MgO (Fm$\bar{3}$m), in tension along [110], other stresses relaxed; DFT-r2SCAN; strain energy (at 1% tensile strain) 1.0 meV/atom; strain energy (at 2.5% tensile strain) 5.7 meV/atom; strain energy (at 5% tensile strain) 21.5 meV/atom; strain energy (at 7.5% tensile strain) 45.7 meV/atom; strain energy (at 10% tensile strain) 76.6 meV/atom; strain energy (at 12.5% tensile strain) 112.8 meV/atom
the reaction CH2* → CH* + H* on Si-terminated hexagonal MoSi2(10-11); rev-vdW-DF2 (remark: not checked against measurements); reaction energy (each species adsorbed separately) 0.15 eV
gas-phase reaction Ge(NMe2)3(OiPr) → Ge(NMe2)2(OiPr) + NMe2; a collision-limit estimate on r²SCAN-D4//PBE0-D3(BJ) (remark: not checked against measurements); log10 of an upper bound on the high-pressure rate constant in s⁻¹ (200 °C) -8.6; log10 of an upper bound on the high-pressure rate constant in s⁻¹ (300 °C) -3.5; log10 of an upper bound on the high-pressure rate constant in s⁻¹ (400 °C) 0.1
amorphous InGaZnO$_{4}$, Zn atom (bonded to 4 O at 1.89 to 2.12 Å), defect-free, quenched sample 4; HSE06 on r²SCAN geometries (remark: such values missed their lab check; a learned potential made the glass); quadrupole coupling C_Q of ⁶⁷Zn -31.9 MHz
4H-SiC (P63mc), Mn on Si's site, 4H polytype, charge -1, spin 2, on the quasi-cubic site of Si, about Cs symmetry, nucleus: Mn with 4 C at 2.01 to 2.04 Å, part of the defect and with the most spin; r²SCAN on HSE06 geometries; net spin on the atom (in its Voronoi cell) 3.639 electrons
NbC (Fm$\bar{3}$m), W$_{\mathrm{i}}$ defect; optB86b-vdW on r²SCAN geometries (remark: not checked against measurements); solution energy (against bulk W) 10.18 eV
gas-phase reaction e + PdF$_{3}$ → PdF$_{2}$ + F⁺ + 2e; r²SCAN-D4//ωB97X-D3(BJ) (remark: not checked against measurements; a ground state's spin is unsure); thermochemical threshold energy at 0 K 19.91 eV
OsO2 (P42/mnm), r2SCAN structure; DFT-HSE06; ballistic conductance per area (across the (001) plane) 0.303 ×10¹⁵ S/m²; ballistic conductance per area (across the (100) plane) 0.392 ×10¹⁵ S/m²; ballistic conductance per area (across the (110) plane) 0.386 ×10¹⁵ S/m²; ballistic conductance per area (across the (101) plane) 0.356 ×10¹⁵ S/m²; ballistic conductance per area (across the (111) plane) 0.360 ×10¹⁵ S/m²